* Si, Cl–Sb defect pair (Cl_i–Sb_Si), charge 0, C1 symmetry, local vibrational mode: the only one: r²SCAN (remark: may depend on the cell's size and k-points) harmonic wavenumber 534 cm-1, harmonic wavenumber (³⁷Cl in place of ³⁵Cl at the defect's Cl) 532 cm-1
* alpha-quartz SiO2 (P3221), C on Si's site next to P on Si's site, charge +1, C1 symmetry, local vibrational mode: the 3rd highest of 4, mainly a stretch of O-P: r²SCAN (remark: its lab check passed, but had no case like this) harmonic wavenumber 1300 cm-1, harmonic wavenumber (¹⁸O in place of ¹⁶O at an O 1.46 Å from the defect's P) 1268 cm-1